amorphous In-Ga-Zn oxide (In:Ga:Zn = 2:1:3), O atom (bonded to 1 In and 3 Zn; 2.63 Å from the defect) at an O vacancy holding two H (charge 0; as two H on metals; the missing O was bonded to 3 In and 1 Zn; nearest metals In at 2.0 Å, In at 2.1 Å, Zn at 2.5 Å, In at 2.6 Å and Zn at 3.2 Å) by LAK on r²SCAN geometries (remark: such values missed their lab check; a learned potential made the glass) => NQCC C_Q for ¹⁷O 2.12 MHz
amorphous In-Ga-Zn oxide (In:Ga:Zn = 2:3:1), O atom (neighbours Ga at 1.88 Å (which has 4 O), Zn at 2.09 Å (4 O), In at 2.21 Å (5 O), Ga at 2.23 Å (5 O); 2.1 Å from the defect) at an O vacancy (charge +2; the missing O was bonded to 1 In and 2 Ga; nearest metals In at 2.0 Å, Ga at 2.3 Å, Ga at 2.5 Å, Ga at 3.5 Å and Ga at 3.7 Å), 1 eV broadening, energy scale calibrated to ZnO's measured peak by LAK with a full core hole on r²SCAN geometries (remark: not checked against measurements; a learned potential made the glass; includes a lasting rearrangement of the glass) => O K-edge absorption intensity at the top of peak 1 of 2 (as a cross section) 1.73 Mb, oxygen K-edge photoabsorption cross section at peak 2 of 2 0.48 Mb